{"compound": "trigonal Hf2Zr2S3Se5", "space_group": "P3m1", "system": "+2% biaxial strain in the (0001) plane", "method": "PBE+D3(BJ)", "cell length a [Å]": 3.758, "cell length c [Å]": 23.57, "density [g cm⁻³]": 5.935, "average distance from each atom to its closest neighbor [Å]": 2.626, "shortest S–neighbor distance in the first coordination shell [Å]": 2.556, "distance from S to its farthest first-shell neighbor [Å]": 2.566}
{"compound": "monoclinic GeSn5N8", "space_group": "Pm", "method": "PET-MAD-S 1.6 (machine-learned potential)", "lowest optical phonon frequency at Γ (imaginary shown as negative) [cm^-1]": -28.28}
{"compound": "rhombohedral InScO3", "space_group": "R3c", "method": "PBE", "formation enthalpy [eV atom⁻¹]": -2.5}
{"compound": "rhombohedral AgNa7O4", "space_group": "R-3m", "method": "MACE-MPA-0 (machine-learned potential)", "remark": "without LO-TO splitting", "highest-frequency Γ mode without LO–TO splitting [cm^-1]": 479}
{"compound": "orthorhombic potassium thioantimonate", "method": "PBE", "calculated Eg^dir [eV]": 2.173}
{"compound": "trigonal InGa3Se2S2", "space_group": "P3m1", "system": "at 3 GPa", "method": "PBE+D3(BJ)", "calculated Eg^dir [eV]": 1.043}
{"compound": "TaNb2N3", "space_group": "P-6m2", "method": "PBEsol", "electronic density of states near the Fermi level (within about 0.2 eV) [states/eV per atom]": 0.093}
{"compound": "monoclinic Ga3P2As", "space_group": "Cc", "system": "-3% biaxial strain in the (001) plane", "method": "GLLB-SC", "remark": "doubtful", "conduction-band effective mass [m_0]": 0.36}